{"compound": "amorphous In-Ga-Zn oxide (In:Ga:Zn = 2:3:1)", "system": "O atom (bonded to 4 Ga; 2.53 Å from the defect) at an O vacancy holding one H (charge -1; as H on metal; the missing O was bonded to 1 In, 2 Ga and 1 Zn; nearest metals In at 1.6 Å, Ga at 2.0 Å, Ga at 2.1 Å, Zn at 2.7 Å and Ga at 3.5 Å)", "method": "DFT-r2SCAN", "remark": "such values missed their lab check; a learned potential made the glass; it may ionize in a larger cell; metals trap two of the electrons, and in HSE06 such forms are almost never as stable as charge +1", "quadrupole coupling C_Q of ¹⁷O [MHz]": 3.90, "field-gradient asymmetry η": 0.49}
{"compound": "SiHCl3* on Mo3Si(110) (Si-terminated) with 7.4 Br per nm² pre-adsorbed", "system": "in-plane cell area 1.35 nm²", "method": "rev-vdW-DF2", "remark": "this method missed its lab check on clean surfaces", "adsorption energy (negative if bound) [eV]": -0.32}